Computed values

compound; symmetry; functional; remark; result
C3Si5; Cmm2, no. 35; DFT (LDA); doubtful: it includes the strain energy of another functional's geometry; formation energy per atom 0.45 eV atom⁻¹
Fe2Pt3PdNi2; Pmm2, no. 25; DFT-PBEsol; -; "density of states within about 0.2 eV of the Fermi energy 0.919 states/eV per atom; degree of spin polarisation around EF -52.56 %; maximum local spin moment 3.096 μB"